- SiGe5N8 (Pm): LDA (remark: doubtful: it includes the strain energy of another functional's geometry) energy of mixing from Si3N4 and Ge3N4 in the P63/m structure 10.47 meV/atom
- Si3Ge3N8 (No. 6): PET-OMat-S+D3(BJ) (machine-learned potential) energy of mixing from Si3N4 and Ge3N4 in the P63/m structure 14.46 meV/atom